Calculated properties

| Compound | Symmetry | Case | Method | Density of states within about 0.4 eV of the Fermi energy [states/eV per atom] |
|---|---|---|---|---|
| Ca$_3$Zn | Cmcm | neutral B in an interstitial position (B$_{i}$), 24-atom supercell | HSE06 hybrid DFT | 0.731 |